Simulation summary

With PET-OMAD-S (machine-learned potential), we obtain for a two-dimensional crystal of Br1 Cl6 I1 N8 Zr8 an energy of mixing from Zr4N4Cl3Br and Zr4N4Cl3I as such sheets of 0.124 meV/atom.